r²SCAN ΔSCF on r²SCAN+rVV10 geometries run on Ir(111) surface with a 1/4 ML (2×2) oxygen overlayer in fcc hollow sites, Br atom (bonded to 3 Ir of the surface; Br-surface Ir 2.60 to 2.62 Å) of reacted SiBr4 (split into Br2Si (on Ir and O) and 2 × Br (on Ir)), coverage 0.98 per nm² (remark: not checked against measurements; other products may be lower) finished: ΔBE(Br 3d5/2) vs. Br bonded to Si in SiBr4(g) (adsorbate-free surface work function Φ added) = -1.84 eV, Br 3d5/2 BE shift, initial-state part (adsorbate-free surface WF added, reference: Br bonded to Si in gas-phase SiBr4) = 1.49 eV, electronic relaxation part of the work-function-corrected bromine 3d5/2 XPS shift vs. Br attached to Si in SiBr4 vapour (Φ of the adsorbate-free surface added) = -3.33 eV
PBEsol ΔSCF on r²SCAN+rVV10 geometries run on Si(100)(2×1) with 0.5 ML OH and 0.5 ML H paired on each dimer, with OH confined to one side of the row, Br atom (bonded to Ti; one of 4 alike) of intact adsorbed TiBr4, coverage 0.85 per nm² (remark: not checked against measurements; the surface is metastable, as it has a lower form; less sure, as electrons probably drifted into a level that the hole pulls down) finished: Br 3d5/2 core-level shift (CLS) from the line of Br bound to Ti in gas-phase TiBr4 = -2.31 eV